First-principles data

compound	symmetry	case	functional	result	experiment
CdSe	R3m	-	DFT-PBEsol	lowest optical phonon frequency at Γ (imaginary shown as negative) 30.99 cm⁻¹; mean κ_lat (T = 300 K) 7.087 W/m-K; lattice thermal conductivity κ⊥ (normal to c) at room temperature 7.174 W/m-K; c-axis κ_lat at room temperature 6.913 W/m-K; average κL at room temperature (isotopically pure) 7.262 W/m-K	CdSe (hexagonal, point group 6mm, P63mc): thermal conductivity 6.2 W/(m K) (single crystal, in the basal plane, 293 K), thermal conductivity 6.9 W/(m K) (single crystal, along c, 293 K); CdSe (wurtzite, P63mc): thermal conductivity 6.2 W/(m K) (single crystal)
Ti2Bi	I4/mmm	under biaxial strain of +2% in the (100) plane	DFT (r2SCAN)	lowest optical phonon frequency at Γ (imaginary shown as negative) 68.38 cm⁻¹	-
MoGeSi	Fdd2	-	PET-OMAD-S (machine-learned potential)	lowest optical phonon frequency at Γ (imaginary shown as negative) 142.6 cm⁻¹	-
Mn2CoSn	F-43m	under biaxial strain of +1% in the (111) plane	MACE-MPA-0 (machine-learned potential)	lowest optical phonon frequency at Γ (imaginary shown as negative) 142.6 cm⁻¹	-
Sn3SSe5	P3m1	same cell size and shape as Pt3SSe5	rVV10	lowest optical phonon frequency at Γ (imaginary shown as negative) 43.42 cm⁻¹	-
LaCu2Si	R-3m	-	hybrid DFT (HSE06)	lowest optical phonon frequency at Γ (imaginary shown as negative) 111.1 cm⁻¹	-
SnGe4	R3m	-	DFT-PBEsol	lowest optical phonon frequency at Γ (imaginary shown as negative) 36.13 cm⁻¹	-
TiMo2TaSi4	Pmm2	-	PET-OMAD-S (machine-learned potential)	lowest optical phonon frequency at Γ (imaginary shown as negative) 88.05 cm⁻¹	-
Nb2AsP	Pc	under +1.8% shear between [100] and [010]	DFT (r2SCAN)	lowest optical phonon frequency at Γ (imaginary shown as negative) 142.2 cm⁻¹	-
Sc3NbN4	Cmmm	-	SevenNet-0 (machine-learned potential)	lowest optical phonon frequency at Γ (imaginary shown as negative) 143.0 cm⁻¹	-
Ti2HfC	P63/mmc	-	PET-OMAD-S (machine-learned potential)	lowest optical phonon frequency at Γ (imaginary shown as negative) 39.13 cm⁻¹	-
WVS3Te	P3m1	-	r²SCAN+D3(BJ)	lowest optical phonon frequency at Γ (imaginary shown as negative) 32.51 cm⁻¹	-
Mg2CdZn3Te6	P3m1	under biaxial strain of +1.6% in the (0001) plane	DFT-PBEsol	lowest optical phonon frequency at Γ (imaginary shown as negative) 21.18 cm⁻¹	-
NbNi3	Pm-3m	-	DFT (LDA)	lowest optical phonon frequency at Γ (imaginary shown as negative) 165.5 cm⁻¹	-
ScY4N5	I4/m	on the lattice of ScIn4N5	PET-MAD-S 1.6 (machine-learned potential)	lowest optical phonon frequency at Γ (imaginary shown as negative) 204.7 cm⁻¹	-
TaNb3V2C3	P3m1	-	PET-MAD-S 1.6 (machine-learned potential)	lowest optical phonon frequency at Γ (imaginary shown as negative) 32.85 cm⁻¹	-